Computed values

TiVO4 (space group P2/c) | r²SCAN+U | formation energy -2.85 eV/atom
InAu6Mn (space group No. 123) | DFT (r2SCAN) | formation energy -0.16 eV/atom
Li3CuU2Se6 (space group P-1) | DFT (r2SCAN) | formation energy -1.34 eV/atom
Ti2CsBr9 (space group No. 13) | r²SCAN+rVV10 | formation energy -1.50 eV/atom
Sn3Zn2La2 (space group No. 63) | DFT (r2SCAN) | formation energy -0.60 eV/atom
GaAu3Ba2Ge4 (space group No. 115) | DFT (r2SCAN) | formation energy -0.52 eV/atom
PuMn2RbCl8 (space group No. 155) | r²SCAN+U+rVV10 | formation energy -1.90 eV/atom
Ag2ZnC2O6 (space group No. 12) | DFT (r2SCAN) | formation energy -1.11 eV/atom
Ga4Ni9Mn3 (space group No. 221) | DFT (r2SCAN) | formation energy -0.34 eV/atom
Zn3Ag3Mg2 (space group No. 47) | DFT (r2SCAN) | formation energy -0.09 eV/atom
C13H22B2N2Zn (space group No. 2) | r²SCAN+rVV10 | formation energy -0.07 eV/atom
PdCo2Zr2 (space group No. 127) | DFT (r2SCAN) | formation energy -0.36 eV/atom
PaAc2K2Te6 (space group No. 12) | r²SCAN+rVV10 | formation energy -1.53 eV/atom
PuPdNiO6 (space group No. 163) | r²SCAN+U | formation energy -1.52 eV/atom
Ni9Fe2Nb (space group No. 123) | DFT (r2SCAN) | formation energy -0.15 eV/atom
SrPdGa (space group P63/mmc) | DFT (r2SCAN) | formation energy -0.69 eV/atom